DFT-r2SCAN run on MgP2 (P43212) finished: net magnetic moment μ = 0.00 Bohr magnetons per atom
B3LYP run on Cd11Ti(CN2)12 (C2/m) (remark: the magnetic order is undecided) finished: net magnetic moment μ = 0.04 Bohr magnetons per atom
DFT-HSE06 run on La2Hf2O7 (Cmc21, No. 36) finished: net magnetic moment μ = 0.00 Bohr magnetons per atom
DFT-r2SCAN run on antiperovskite Ni3InN finished: net magnetic moment μ = 0.00 Bohr magnetons per atom